First-principles data

WTa3(2 1 1) surface [Pm-3n] by r2SCAN meta-GGA → surface energy γ 2.9 J m⁻²
CuLa3O5 [P21/m] by r2SCAN meta-GGA → cell volume per atom 17 Å^3/atom